SrPdSi3 in I4mm, (100) surface, 4.3 Å film by PBEsol -> WF 3.9 eV
V4WRu (1 1 0) surface in P4/mmm, No. 123, 8.4 Å thick by HSE06 -> WF 4.8 eV
Ti6AuAs2 (10-10) surface in P-62m, No. 189, 12.1 Å thick by PBEsol -> WF 4.0 eV
AgCu2Sn4, (10-11) film, about 7 Å thick (on the ordered crystal's own axes), with In for the outermost Sn by r²SCAN -> WF 4.1 eV
Ni2InGa2 (0001) surface in P-3m1, No. 164, 9.7 Å thick by mBEEF -> WF 4.7 eV
LaNi2SnP (1 0 0) surface in P4/nmm, No. 129, 10.6 Å thick by LDA -> WF 4.0 eV
SrRhGa (1 0 0) surface in P4/nmm, No. 129, 8.7 Å thick by optB88-vdW -> WF 2.6 eV
LaNiAs2 in P4/nmm, (100) surface, 7.9 Å film by PBEsol -> WF 3.6 eV